First-principles data

one adsorbed Ga atom on an Ru(0001) substrate / r²SCAN+rVV10 (remark: the program warned about an electronic state) / distance to the nearest Ru atom (at the easiest hop's saddle) 2.43 Å / height above the clean surface's outermost atom (at the easiest hop's saddle) 1.96 Å / Bader charge (at the easiest hop's saddle) 0.28 e / magnitude of its Hirshfeld spin moment (at the easiest hop's saddle) 0.00 μB
single Co adatom on one layer of pseudomorphic Ru on Rh(111) / DFT (PBEsol) (remark: the added element's arrangement is assumed) / distance to the nearest Ru atom (at its lowest site) 2.31 Å / height above the clean surface's outermost atom (at its lowest site) 1.63 Å / Bader charge (at its lowest site) 0.14 e / magnitude of its Hirshfeld spin moment (at its lowest site) 1.64 μB / energy in the hcp hollow less that in the fcc hollow -0.169 eV
single W adatom on one layer of pseudomorphic Ru on Cu(111) / DFT (PBEsol) (remark: the added element's arrangement is assumed) / distance to the nearest Ru atom (at the easiest hop's saddle) 2.31 Å / height above the clean surface's outermost atom (at the easiest hop's saddle) 1.70 Å / Bader charge (at the easiest hop's saddle) 0.58 e / magnitude of its Hirshfeld spin moment (at the easiest hop's saddle) 0.00 μB